First-principles data

Crystal	System	Method	Result
the first transition state in the aqueous cleavage of the Si-O bond of SiF3-OZr(OH)3 (a cluster model of a silicate of Zr) by acid hydrolysis with H3O⁺	3 further explicit waters, etchant at 1 mol/L, associative path; at this point: Si-O forms and H transfer	B3LYP-D4/C-PCM	Si(central)–O(leaving) bond length 1.621 Å; absolute value of the imaginary frequency 729 cm-1; Si···O distance for the bond being formed 1.879 Å; ∠(incoming group···central atom–leaving group) 88 deg
first transition state in the aqueous cleavage of the Si-O bond of Si(OH)3-OB(OH)2 (a cluster model of borosilicate glass) by HF with H3PO4	3 further explicit waters, etchant at 1 mol/L, its parts already together, associative path; at this point: Si-F forms and 2 H transfers	B3LYP-D4/C-PCM	Si(central)–O(leaving) bond length 1.620 Å; absolute value of the imaginary frequency 271 cm-1; Si···F distance for the bond being formed 2.293 Å; ∠(incoming group···central atom–leaving group) 84 deg
second intermediate in the aqueous cleavage of the Si-O bond of SiF2-O in the ring SiF2O(SiH2O)3 (a cluster model of SiO2) by H3PO4	3 further explicit waters, etchant at 1 mol/L, associative path; at this point: adduct	B3LYP-D4/C-PCM	Si(central)–O(leaving) bond length 1.903 Å
first intermediate in the aqueous cleavage of the Si-O bond of Si(OH)3-OSi(CH3)3 (a cluster model of a silylated oxide or low-k film) by HF	3 further explicit waters, etchant at 1 mol/L, associative path; at this point: adduct	B3LYP-D4/C-PCM	Si(central)–O(leaving) bond length 1.748 Å; Si–F bond distance (new bond) 1.769 Å; ∠(new ligand–central atom–leaving group) 178 deg
first intermediate in the aqueous cleavage of the Si-O bond of Si(OSiH3)F2-OSiH3 (a cluster model of SiO2) by water	2 further explicit waters, in pure water, associative path; at this point: adduct	B3LYP-D4/C-PCM	Si(central)–O(leaving) bond length 1.646 Å
gas-phase encounter complex of Si(CH3)3(OCH3) and SiCl(OSiH3)3 leading to SiCl(CH3)3 and Si(OCH3)(OSiH3)3	singlet; second reactant: a molecular model of a chloride; surface modeled: silica	ωB97X-D3(BJ)	Si–O distance (bond formed in the reaction) 3.35 Å; Mayer bond order of the new Si–O bond made by the reaction 0.00
the second transition state in the aqueous cleavage of the Si-O bond of Si(OH)3-OH by F⁻	2 further explicit waters, etchant at 1 mol/L, associative path; at this point: Si-O breaks and H transfer	B3LYP-D4/C-PCM	Si(central)–O(leaving) bond length 2.504 Å; absolute value of the imaginary frequency 149 cm-1
the second transition state in the aqueous cleavage of the Si-O bond of SiH(CH3)2-OSiH3 (a cluster model of a silylated oxide or low-k film) by acid hydrolysis with H3O⁺	3 further explicit waters, etchant at 1 mol/L, associative path; at this point: Si-O breaks	B3LYP-D4/C-PCM	Si(central)–O(leaving) bond length 2.330 Å; absolute value of the imaginary frequency 48 cm-1